Simulation summary

crystal  case  method  remark  result
Mo(110) with half a monolayer of O adsorbed at three-fold hollows in a (2×1) pattern  C atom (bonded to 3 H and C; one of 2 alike) of intact adsorbed acetone, adsorbed at an areal density of 0.89/nm²  PBEsol ΔSCF on r2SCAN+rVV10 geometries  not checked against measurements  core-level C 1s binding-energy shift (relative to C bonded to 3 H and C in gaseous acetone, after adding the adsorbate-free surface's work function) -0.69 eV
hydroxylated α-Al2O3(0001) slab carrying 15.3 bridging OH groups per square nanometer of surface  C atom (in CH4Al; bonded to 3 H and Al) of reacted AlMe (turned into CH4Al (with H from the slab, on O)), adsorbed at an areal density of 0.73/nm²  HSE06 ΔSCF on r2SCAN+rVV10 geometries  not checked against measurements; other products may be lower  core-level C 1s binding-energy shift (relative to C bonded to 3 H and Al in gaseous AlMe) -1.64 eV
OH-terminated amorphous SiO2 (4.1 OH nm⁻²)  C atom (in a molecule with no bond to the surface; bonded to 3 H and C) of intact adsorbed EtSH, adsorbed at an areal density of 0.69/nm²  r2SCAN ΔSCF on r2SCAN+rVV10 geometries  not checked against measurements; one small patch, and a learned potential made the glass; the surface is metastable, as it has a lower form  core-level C 1s binding-energy shift (relative to C bonded to 3 H and C in gaseous EtSH) -0.81 eV; initial-state part of the C 1s shift (relative to C bonded to 3 H and C in gaseous EtSH) 0.08 eV; final-state (screening) part of the C 1s shift (relative to C bonded to 3 H and C in gaseous EtSH) -0.89 eV
(111) face of TiN with a full O adlayer, one-third H-capped, occupying the positions of the missing next N layer  C atom (in C6H19N2Si, which has no bond to the surface; bonded to 3 H and Si; C-Si 1.87 Å) of reacted SiMe2(NMe2)2 (turned into C6H19N2Si (with H from the slab, with no bond to the surface)), adsorbed at an areal density of 1.08/nm²  r2SCAN ΔSCF on r2SCAN+rVV10 geometries  not checked against measurements; an idealized termination; other products may be lower; a charge-transfer final state, so the main line may lie higher  core-level C 1s binding-energy shift (relative to C bonded to 3 H and Si in gaseous SiMe2(NMe2)2, after adding the adsorbate-free surface's work function) 0.29 eV; final-state (screening) part of the C 1s shift (relative to C bonded to 3 H and Si in gaseous SiMe2(NMe2)2, after adding the adsorbate-free surface's work function) -1.63 eV
amorphous InGaZnO4 with 6.9 OH per nm²  C atom (in C6H18N3Si; bonded to 3 H and N; one of 6 alike) of reacted SiH(NMe2)3 (split into C6H18N3Si (on O) and H (on Ga)), coverage 0.86 per nm²  HSE06 ΔSCF on r2SCAN+rVV10 geometries  not checked against measurements; one small patch, and a learned potential made the glass; the surface is metastable, as it has a lower form; other products may be lower  core-level C 1s binding-energy shift (relative to C bonded to 3 H and N in gaseous SiH(NMe2)3) -0.33 eV
bare NiSi(010), in the setting Pnma, whose b is the shortest axis  C atom (in CH3; bonded to 3 H, and to Si of the surface) of reacted Pt(MeCp)Me3 (split into C8H13Pt (on Si) and CH3 (on Si)), coverage 0.89 per nm²  r2SCAN ΔSCF on r2SCAN+rVV10 geometries  not checked against measurements; the thin slab distorts; the surface is metastable, as it has a lower form; other products may be lower  core-level C 1s binding-energy shift (relative to C bonded to 3 H and Pt in gaseous Pt(MeCp)Me3, after adding the adsorbate-free surface's work function) -0.90 eV; initial-state part of the C 1s shift (relative to C bonded to 3 H and Pt in gaseous Pt(MeCp)Me3, after adding the adsorbate-free surface's work function) 0.83 eV; final-state (screening) part of the C 1s shift (relative to C bonded to 3 H and Pt in gaseous Pt(MeCp)Me3, after adding the adsorbate-free surface's work function) -1.73 eV
clean Si(100)-p(2×2) with buckled dimers  C atom (bonded to 2 H, O and C; C-O 1.44 Å, C-C 1.51 Å; one of 3 alike) of intact adsorbed Si(OEt)4, adsorbed at an areal density of 0.85/nm²  r2SCAN ΔSCF on r2SCAN+rVV10 geometries  not checked against measurements; at best metastable, as a reacted form is lower  core-level C 1s binding-energy shift (relative to C bonded to 2 H, O and C in gaseous Si(OEt)4) 0.15 eV; initial-state part of the C 1s shift (relative to C bonded to 2 H, O and C in gaseous Si(OEt)4) 1.51 eV; final-state (screening) part of the C 1s shift (relative to C bonded to 2 H, O and C in gaseous Si(OEt)4) -1.36 eV
SiO2 on the polar planes of SiC (4H polytype, model 4)  C atom (bonded to 1 C at 1.53 Å and 3 Si at 1.90 to 1.93 Å; 1.2 Å from the defect's centre; 1.3 Å into the 4H-SiC from the interface at the Si face (0001) of 4H-SiC) at a regular C-C bond with added H (charge 0; spin moment 1 μB; 1.0 Å into the 4H-SiC from the interface at the Si face (0001) of 4H-SiC) in a stack  HSE06 ΔSCF  atoms' shifts narrowly missed their lab check; one small model of the interface; the mean of any spin-split line; the passivant doesn't stay bonded at the defect; the named bond stays whole, and another breaks  core-level C 1s binding-energy shift (relative to the mean line inside the 4H-SiC without the defect) 0.83 eV